We ran r2SCAN+D4 on W3Te2SeS3 (Cm) and found that its exfoliation energy per unit area is 23.1 meV/Å².
We ran r2SCAN+rVV10 on Na(HF)2F·H2O (C222_1, no. 20) (orbitals: F H Na O) and found that its exfoliation energy per unit area is 12.7 meV/Å², its relative F-s weight at the valence band edge of the isolated layer is 0.0 %, its F p contribution to the monolayer valence band maximum is 4 %, its relative H-s weight at the valence band edge of the isolated layer is 0.0 %, its relative Na-s weight at the valence band edge of the isolated layer is 0.0 % and its relative O-s weight at the valence band edge of the isolated layer is 0.0 %.
When PdSe5 (P-1) is calculated with r2SCAN+rVV10, the exfoliation energy per unit area is 21.7 meV/Å².
We ran r2SCAN+rVV10 on InPBr (P-3m1, no. 164) and found that its exfoliation energy per unit area is 12.0 meV/Å².
When magnesium hydroxychloride (Mg(OH)Cl) (P2_1/m, no. 11) is calculated with vdW-DF3-opt2, the exfoliation energy per unit area is 25.7 meV/Å².
We ran r2SCAN+rVV10 on BeSnF4 (P2_1/m, no. 11) and found that its exfoliation energy per unit area is 23.4 meV/Å².